Computed values

crystal, space group, system, theory, remark, result
Ni2Si, Pnma, -, r²SCAN, -, density of states within about 0.4 eV of the Fermi energy 0.402 states/eV per atom
SrCaCrReO6, F-43m, -, PW91, doubtful, density of states within about 0.4 eV of the Fermi energy 0.224 states/eV per atom; spin polarization near the Fermi level -87.60 %; maximum atom-resolved spin moment 2.301 Bohr magnetons
PdS2, Pbca, -, PBE+D3(BJ), doubtful, density of states within about 0.4 eV of the Fermi energy 0.200 states/eV per atom
ordered Ta0.75Nb0.25S2, -, "substitutional Se on the S site (Se_{S}) (next to 1 Nb and 2 Ta) in a sheet, on 1 of 24 sublattice sites", r²SCAN, doubtful, density of states within about 0.4 eV of the Fermi energy 0.546 states/eV per atom
ordered Hf0.8Zr0.2N, I4/mmm, "substitutional O on the N site (O_{N}) (next to 2 Hf and 4 Zr), 10% O doping", LAK, -, density of states within about 0.4 eV of the Fermi energy 0.310 states/eV per atom
ordered Hf0.5Ti0.5Ga2, I-4m2, -, r2SCAN+SOC, -, density of states within about 0.4 eV of the Fermi energy 0.330 states/eV per atom
VO2(R), -, "neutral vanadium vacancy (Vac_{V}), 24-atom supercell", GGA-PBE, -, density of states within about 0.4 eV of the Fermi energy 0.301 states/eV per atom; spin polarization near the Fermi level 64.86 %; total magnetization of the cell 2.979 Bohr magnetons; maximum atom-resolved spin moment 0.838 Bohr magnetons
ScTaB4, Pmmm, "neutral Sc vacancy (V_{Sc}), biaxially strained by -1.5% in the (001) plane ({10-10} in parent hexagonal indices), supercell of 24 atoms", GGA-PBEsol, -, density of states within about 0.4 eV of the Fermi energy 0.167 states/eV per atom
Ta2WMo3C3N3, P31m, -, GGA-PBEsol, -, density of states within about 0.4 eV of the Fermi energy 0.280 states/eV per atom
beta-MoTe2, -, "substitutional Sb on the Te site (Sb_{Te}) (site 2 of 4), 12.5% Sb doping", PBE+D3(BJ), -, density of states within about 0.4 eV of the Fermi energy 0.374 states/eV per atom
Mn2Fe3Ni7, Fmmm, -, r²SCAN, -, density of states within about 0.4 eV of the Fermi energy 0.589 states/eV per atom; spin polarization near the Fermi level -52.11 %; maximum atom-resolved spin moment 3.570 Bohr magnetons
PtPd2, P-3m1, -, GGA-PBE, doubtful, density of states within about 0.4 eV of the Fermi energy 1.539 states/eV per atom
Ti4PtAl7, Pmmm, "neutral Ti vacancy (V_{Ti}) (next to 10 Al and 2 Ti), 24-atom supercell", GGA-PBE, -, density of states within about 0.4 eV of the Fermi energy 0.609 states/eV per atom
Ta2Nb3CN4, P3m1, "substitutional O on the C site (O_{C}), on 1 of 4 sublattice sites", GGA-PBEsol, doubtful, density of states within about 0.4 eV of the Fermi energy 0.209 states/eV per atom
Mg7V, Fm-3m, "substitutional Na on the Mg site (Na_{Mg}) (next to 12 Mg), 14.3% Na doping", GGA-PBEsol, not the ground state, density of states within about 0.4 eV of the Fermi energy 0.617 states/eV per atom; spin polarization near the Fermi level -3.78 %; total magnetization of the cell 2.653 Bohr magnetons; maximum atom-resolved spin moment 2.339 Bohr magnetons
Li4PdCdIn2, R3m, -, GGA-PBE, -, density of states within about 0.4 eV of the Fermi energy 0.341 states/eV per atom
LaPt2Si2, P4/nmm, "substitutional Pd on the Pt site (Pd_{Pt}) (4-fold site), 25% Pd doping", GGA-PBEsol, -, density of states within about 0.4 eV of the Fermi energy 0.483 states/eV per atom
TiMoTe4, P-6m2, "Bi substituting for Mo, 1 in 4", rev-vdW-DF2, -, density of states within about 0.4 eV of the Fermi energy 0.700 states/eV per atom
ordered Ta0.5Nb0.5N, Amm2, "ε_biaxial = +3%, strain plane (11-20)", GGA-PBE, -, density of states within about 0.4 eV of the Fermi energy 0.190 states/eV per atom
TiTaAlC, P6_3mc, -, GGA-PBEsol, -, density of states within about 0.4 eV of the Fermi energy 0.350 states/eV per atom
Li3GdAg4, Im-3m, -, WC, doubtful, density of states within about 0.4 eV of the Fermi energy 0.754 states/eV per atom
B2 CoAl, Pm-3m, "substitutional Zn on the Al site (Zn_{Al}), 25% Zn doping", GGA-PBE, -, density of states within about 0.4 eV of the Fermi energy 0.483 states/eV per atom
AlB2-type TaB2, P6/mmm, under +0.75% of biaxial strain in the (0001) plane, LAK, -, density of states within about 0.4 eV of the Fermi energy 0.310 states/eV per atom
ScAl2As3, P-6m2, "substitutional Pb on the Al site (Pb_{Al}), 12.5% Pb doping", RPBE, -, density of states within about 0.4 eV of the Fermi energy 0.322 states/eV per atom